First-principles data

BaBi2S4 [Cmcm], on the lattice of SrBi2S4 by LDA -> computed minimum direct band gap 0.802 eV
NaCuCdS2 [P3m1], at 4.5 GPa by LDA -> computed minimum direct band gap 0.211 eV
BeAg2GeS4 [I-4] by LDA -> computed minimum direct band gap 1.363 eV
Rb6OSe2 [P-3m1] by HSE06 -> computed minimum direct band gap 2.550 eV